Calculated properties

## Ni impurity at the Σ5 (210)[001] symmetric tilt grain boundary in face-centered cubic Ag, one solute atom per 0.75 nm²
RPBE results
remark: the same calculation in r2SCAN missed its lab check
E_seg,min (from a bulk Ag substitutional site, negative if bound): -0.26 eV